DFT results

Task: estimate the r2SCAN result for HfInSc2 [P4/mmm].
Answer: density of states within about 0.2 eV of the Fermi energy 0.875 states/eV per atom, average Fermi velocity 3.488 10⁵ m/s, direction-averaged Drude plasma frequency 3.844 eV, in-plane Drude plasma frequency 4.307 eV, Drude plasma energy ħω_p along the c axis 2.688 eV and mean ρ_0 × λ over crystal directions 13.13 10⁻¹⁶ Ω m²

Task: estimate the HSE12 result for Pd7Sr [Fm-3m].
Answer: density of states within about 0.2 eV of the Fermi energy 0.831 states/eV per atom

Q: What does LDA (VWN) give for NiRh4 [I4/m] (at a pressure of 10 GPa)?
A: The density of states within about 0.2 eV of the Fermi energy is 1.436 states/eV per atom.

Task: estimate the PBEsol result for SnTaV [Imma] (lattice parameters set to TaVGa values).
Answer: density of states within about 0.2 eV of the Fermi energy 0.720 states/eV per atom

Q: What does HSE06 give for Ge2Ta2TiZr [I4mm]?
A: The density of states within about 0.2 eV of the Fermi energy is 0.370 states/eV per atom.

Q: What does PBEsol give for Ca2Rh3Co [R-3m]?
A: The density of states within about 0.2 eV of the Fermi energy is 1.048 states/eV per atom, the spin polarization P close to the Fermi level is -35.77 %, the arithmetic mean of the Voigt and Reuss shear moduli is 50.48 GPa, the polycrystalline Young's modulus (Hill) is 134.1 GPa, the single-crystal elastic constant C11 is 212.6 GPa and the single-crystal elastic constant C12 is 91.97 GPa.

Task: estimate the LDA result for Hf4PtPd [P4/mmm].
Answer: density of states within about 0.2 eV of the Fermi energy 0.505 states/eV per atom

Q: What does HSE06 give for Ru3Ta [Pm-3m]?
A: The density of states within about 0.2 eV of the Fermi energy is 0.887 states/eV per atom and the average Fermi velocity is 5.964 10⁵ m/s.

Task: estimate the BEEF-vdW result for B4Co2W [Immm].
Answer: density of states within about 0.2 eV of the Fermi energy 0.250 states/eV per atom

Task: estimate the LDA+U result for CrGa2O4 [P-3m1].
Answer: density of states within about 0.2 eV of the Fermi energy 0.326 states/eV per atom, spin polarization P close to the Fermi level 75.52 % and maximum local spin moment 3.323 μB

Q: What does LDA give for AgAl4 [R-3m]?
A: The density of states within about 0.2 eV of the Fermi energy is 0.313 states/eV per atom.

Q: What does PBEsol+SOC give for P2TiW [P-3m1]?
A: The density of states within about 0.2 eV of the Fermi energy is 0.380 states/eV per atom and the average Fermi velocity is 2.993 10⁵ m/s.